DFT results

At the r²SCAN+rVV10 level, the reaction N-H* + TiF4 → N-TiF3* + HF (first ligand exchange) on TiN(111), with a full layer of NH in the places of the next N (0.93 nm² cell) (remark: the saddle covers only a later part of the step) shows a d(H–F) at the TS (bond formed) of 0.97 Å, a d(Ti–N) at the TS (bond formed) of 1.83 Å, a transition-state interatomic distance of the N–H bond broken in the reaction of 1.67 Å, a transition-state interatomic distance of the Ti–F bond broken in the reaction of 2.68 Å and a lower bound on the imaginary mode frequency at the first-order saddle point of 93 cm-1.